Q: What does DFT (r2SCAN) give for a neutral Ta vacancy in Ta49Ni11Si12 (P422) (Ta-rich)?
A: The E_form is 0.33 eV.

Q: What does DFT (r2SCAN) give for a neutral vacancy on the O sublattice in cubic perovskite SrTaO3 (O-rich)?
A: The E_form is 5.86 eV.